compound	space group	system	functional	result
Mg₃Rh₃In	R3̄m, rhombohedral	neutral rhodium-on-magnesium antisite (Rh_Mg), 28-atom cell	r2SCAN meta-GGA	N(E) within ~0.4 eV of E_F 0.434 states/eV per atom
Hf₂Ru₆C	Fm3̄m, cubic	boron-on-carbon substitution (B_C), 1 in 4	DFT (PBEsol)	N(E) within ~0.4 eV of E_F 1.036 states/eV per atom
TiIr2Ga	I4/mmm	-	DFT (PBEsol)	N(E) within ~0.4 eV of E_F 0.278 states/eV per atom
D019 Fe₃Ga	P6₃/mmc, hexagonal	silicon-on-iron substitution (Si_Fe), 1 in 18	DFT (PBEsol)	N(E) within ~0.4 eV of E_F 0.786 states/eV per atom; spin polarization P close to the Fermi level -19.71 %; total spin moment per cell 34.32 μ_B; largest atomic spin magnetic moment 2.246 μ_B
TaMoC₂	P6̄, hexagonal	neutral tantalum vacancy (V_Ta) (site 2 of 3), 36-atom cell	r2SCAN meta-GGA	N(E) within ~0.4 eV of E_F 0.361 states/eV per atom
Co₃Pt₂NiSi₃	P3m1, trigonal	gallium-on-silicon substitution (Ga_Si) (next to 7 Co and 1 Pt), 1 in 12	DFT (PBEsol)	N(E) within ~0.4 eV of E_F 0.851 states/eV per atom
Pd₁₆Al₁₅Ir	R3, rhombohedral	-	r2SCAN+SOC	N(E) within ~0.4 eV of E_F 0.352 states/eV per atom
Ba₂CaAu	R3m, rhombohedral	rubidium-on-barium substitution (Rb_Ba) (12-fold site), 25% Rb	HSE06 hybrid DFT	N(E) within ~0.4 eV of E_F 0.810 states/eV per atom
SrMg₄Zn	Pmma, orthorhombic	-	r2SCAN meta-GGA	N(E) within ~0.4 eV of E_F 0.462 states/eV per atom
Cs₂AgPbCl₆	I4/m, tetragonal	-	DFT-LDA	N(E) within ~0.4 eV of E_F 0.171 states/eV per atom
Y₂IrPd₃Ga₄	P4̄m2, tetragonal	zinc-on-gallium substitution (Zn_Ga) (site 2 of 3), 1 in 12	TM	N(E) within ~0.4 eV of E_F 0.550 states/eV per atom
Sr₂PdAg	P4/mmm, tetragonal	potassium-on-strontium substitution (K_Sr), 1 in 16	HSE06 hybrid DFT	N(E) within ~0.4 eV of E_F 0.388 states/eV per atom
YIrSn	Pnma, orthorhombic	-	HSE06 hybrid DFT	N(E) within ~0.4 eV of E_F 0.415 states/eV per atom
Y₇Pt₂Se₂	Imm2, orthorhombic	neutral yttrium vacancy (V_Y) (next to 2 Pt and 2 Se), 33-atom cell	DFT (PBEsol)	N(E) within ~0.4 eV of E_F 0.847 states/eV per atom
A15 V₃Sn	Pm3̄n, cubic	iridium-on-vanadium substitution (Ir_V), 1 in 24	SCAN+rVV10	N(E) within ~0.4 eV of E_F 1.042 states/eV per atom
tungsten hemiboride	I4/mcm, tetragonal	strontium-on-tungsten substitution (Sr_W), 1 in 16	DFT-LDA	N(E) within ~0.4 eV of E_F 0.520 states/eV per atom
TiBi2	Fddd	-	r2SCAN+D3(BJ)-ATM	N(E) within ~0.4 eV of E_F 0.513 states/eV per atom
Sc₅SnBi₄	I4/m, tetragonal	-	DFT-LDA	N(E) within ~0.4 eV of E_F 0.371 states/eV per atom
Ca₂PtAu	Amm2, orthorhombic	neutral calcium-on-gold antisite (Ca_Au), 24-atom cell	HISS	N(E) within ~0.4 eV of E_F 0.340 states/eV per atom
LaIrSiN	P4/nmm, tetragonal	aluminum-on-silicon substitution (Al_Si), 1 in 8	r2SCAN meta-GGA	N(E) within ~0.4 eV of E_F 0.320 states/eV per atom
Sr₄CdInSi₂	Pmm2, orthorhombic	-	DFT-LDA	N(E) within ~0.4 eV of E_F 0.601 states/eV per atom
La3Ir2	R-3	Ba substituting for La (14-fold site), 1 in 18	DFT (PBEsol)	N(E) within ~0.4 eV of E_F 0.764 states/eV per atom
La₃Ti₄O₁₂	Amm2, orthorhombic	neutral lanthanum vacancy (V_La) (site 3 of 3), 38-atom cell	DFT (PBEsol)	N(E) within ~0.4 eV of E_F 0.450 states/eV per atom
Ba3Nb2S7	I4/mmm	neutral S interstitial, 24-atom cell	HSE06 hybrid DFT	N(E) within ~0.4 eV of E_F 0.224 states/eV per atom